{"formula": "CsFe2GeAs", "sg": "I4mm, No. 107", "case": "double counting: fixed, bands: r2scan, kelvin: 600, wavelength: 5000", "xc": "r2SCAN+DMFT at 600 K with no U on the anions and a fixed double counting", "paramagnet's gap in DMFT's optics [eV]": 0.0, "reflectance at 5000 nm by DMFT [%]": 65, "absorption coefficient at 5000 nm by DMFT [per μm]": 15.8, "weight of the conductivity under 0.5 eV by DMFT, as a share of the bands' [%]": 69, "solar absorptance of a flat surface by DMFT [%]": 58, "daylight transmittance of a metal's 10 nm film by DMFT [%]": 44}
{"formula": "ErCoSb", "sg": "F-43m", "case": "double counting: fixed, bands: r2scan, kelvin: 600, wavelength: 5000", "xc": "r2SCAN+DMFT at 600 K with no U on the anions and a fixed double counting", "remark": "4f levels left out", "paramagnet's gap in DMFT's optics [eV]": 0.0, "reflectance at 5000 nm by DMFT [%]": 89, "absorption coefficient at 5000 nm by DMFT [per μm]": 27.6, "weight of the conductivity under 0.5 eV by DMFT, as a share of the bands' [%]": 81, "solar absorptance of a flat surface by DMFT [%]": 60, "daylight transmittance of a metal's 10 nm film by DMFT [%]": 35}
{"formula": "Ti4N5", "sg": "I4/m, No. 87", "case": "double counting: following, bands: r2scan, kelvin: 600, wavelength: 5000", "xc": "r2SCAN+DMFT at 600 K with no U on the anions", "paramagnet's gap in DMFT's optics [eV]": 0.0, "reflectance at 5000 nm by DMFT [%]": 92, "absorption coefficient at 5000 nm by DMFT [per μm]": 32.0, "weight of the conductivity under 0.5 eV by DMFT, as a share of the bands' [%]": 92, "solar absorptance of a flat surface by DMFT [%]": 63, "daylight transmittance of a metal's 10 nm film by DMFT [%]": 43}
{"formula": "ScMn3Co4Sb4", "sg": "P-43m, No. 215", "case": "double counting: fixed, bands: r2scan, kelvin: 600, wavelength: 5000", "xc": "r2SCAN+DMFT at 600 K with no U on the anions and a fixed double counting", "paramagnet's gap in DMFT's optics [eV]": 0.0, "reflectance at 5000 nm by DMFT [%]": 73, "absorption coefficient at 5000 nm by DMFT [per μm]": 15.8, "weight of the conductivity under 0.5 eV by DMFT, as a share of the bands' [%]": 66, "solar absorptance of a flat surface by DMFT [%]": 47, "daylight transmittance of a metal's 10 nm film by DMFT [%]": 31}
{"formula": "Ca2Ti3N5", "sg": "R-3m", "case": "double counting: following, bands: r2scan, kelvin: 600, wavelength: 5000", "xc": "r2SCAN+DMFT at 600 K with no U on the anions", "paramagnet's gap in DMFT's optics [eV]": 0.0, "reflectance at 5000 nm by DMFT [%]": 80, "absorption coefficient at 5000 nm by DMFT [per μm]": 24.4, "weight of the conductivity under 0.5 eV by DMFT, as a share of the bands' [%]": 92, "solar absorptance of a flat surface by DMFT [%]": 67, "daylight transmittance of a metal's 10 nm film by DMFT [%]": 58}
{"formula": "gupeiite (triiron silicide)", "case": "double counting: fixed, bands: r2scan, kelvin: 600, wavelength: 5000", "xc": "r2SCAN+DMFT at 600 K with a fixed double counting", "paramagnet's gap in DMFT's optics [eV]": 0.0, "reflectance at 5000 nm by DMFT [%]": 80, "absorption coefficient at 5000 nm by DMFT [per μm]": 22.7, "weight of the conductivity under 0.5 eV by DMFT, as a share of the bands' [%]": 98, "solar absorptance of a flat surface by DMFT [%]": 39, "daylight transmittance of a metal's 10 nm film by DMFT [%]": 23, "measured": "Fe3Si (Fm-3m): band gap = 0 eV (metallic, no gap)"}
{"formula": "ScTi2N3", "sg": "P-3m1", "case": "double counting: following, bands: r2scan, kelvin: 600, wavelength: 633", "xc": "r2SCAN+DMFT at 600 K with no U on the anions", "paramagnet's gap in DMFT's optics [eV]": 0.0, "reflectance at 633 nm by DMFT [%]": 65, "absorption coefficient at 633 nm by DMFT [per μm]": 44.0, "weight of the conductivity under 0.5 eV by DMFT, as a share of the bands' [%]": 98, "solar absorptance of a metal's flat surface by DMFT [%]": 39, "daylight transmittance of a 10 nm film by DMFT [%]": 74}
{"formula": "LaTiN2", "sg": "P4/nmm", "case": "double counting: following, bands: r2scan, kelvin: 600, wavelength: 5000", "xc": "r2SCAN+DMFT at 600 K with no U on the anions", "paramagnet's gap in DMFT's optics [eV]": 0.0, "reflectance at 5000 nm by DMFT [%]": 94, "solar absorptance of a flat surface by DMFT [%]": 56, "daylight transmittance of a metal's 10 nm film by DMFT [%]": 50}